cubic double perovskite AlSr₂SbO₆ was studied in r²SCAN, harmonic, where its highest phonon at Γ without the LO shift by r2SCAN equals 823 cm⁻¹, its most imaginary phonon (negative, or 0 if there is none) by r2SCAN equals -51 cm⁻¹, its lowest optical phonon at Γ (negative if imaginary) by r2SCAN equals -51 cm⁻¹, its top of the phonon spectrum by r2SCAN equals 823 cm⁻¹, its lowest phonon among the waves that double the cell (negative if imaginary) by r2SCAN equals 67 cm⁻¹ and its frequency of the octahedra's tilt by r2SCAN (negative if imaginary) equals -51 cm⁻¹.